DFT results

Crystal & Case & Functional & Remark & Ionization energy I at the face with positive polarization charge [eV] & Ionisation energy I of the surface with negative bound charge [eV] & Electron affinity (positive polarization face) [eV] & Electron affinity (negative polarization face) [eV] & Theoretical band gap (counting any surface states) [eV] \\
\hline
polar o-phase (Pca21) HfO2 (011) film with 8 layers of metal ions and vacuum on both sides & polar c direction, ε∥ = +3% (biaxial), both faces bare, their signs taken from the polarization as cut & HSE06 on r2SCAN+rVV10 geometries & not checked against measurements; the film left that phase as it relaxed, and what it became depends on the search; the k-mesh can miss a band edge & 6.99 & 6.98 & 1.55 & 1.55 & 5.43 \\